ordered GaP₀.₇₅As₀.₂₅ (Amm2, orthorhombic) | PBE0 | calculated E_gap 2.74 eV; vs expt.: GaP0.75As0.25 (alloy, F-43m): band gap = 2.12 eV (300 K, indirect, single-crystal epitaxial film, optical measurement)
calcium lead telluride (CaPbTe₂) (P4/mmm, tetragonal), on the lattice of CaSnTe2 | GGA-PBEsol | calculated smallest valence-to-conduction band gap at the same k-point 0.891 eV
Co3Ag2Ru3 (P3m1), on the lattice of Co3Ag2Cu3 | PET-OMat-S (machine-learned potential) | lowest zone-center optical phonon frequency (negative if imaginary) 42.01 cm^-1
Zr4Mo4Al3Ga (Amm2) | r²SCAN | longest Ga bond length in the first coordination shell 2.867 Å
AgCuGa₄ intermetallic (P4/mmm, tetragonal) | MACE-MPA-0 (machine-learned potential) | G_Hill 15.63 GPa | polycrystalline Young's modulus (Hill) 43.21 GPa | C11 84.27 GPa | C12 42.44 GPa | C13 54.84 GPa | C33 78.22 GPa
rubidium cadmium bismuth iodide (RbCdBiI₆) (P312, trigonal), at 4.5 GPa | DD-PBE0 | calculated smallest valence-to-conduction band gap at the same k-point 3.755 eV
RbCsAsBr₅ (Imm2, orthorhombic) | SCAN+rVV10 | direction-averaged hole mass mh (harmonic mean) 1.784 m_e | formation energy referenced to the I4mm phases of Cs₂AsBr₅ and Rb₂AsBr₅ 2.871 meV per atom
platinum indium antimonide (Pt₃InSb) (P6̄m2, hexagonal), on the lattice of Ni3InSb | vdW-DF3-opt1 | mean density of states in a window of roughly ±0.2 eV centred on EF 0.329 states/eV per atom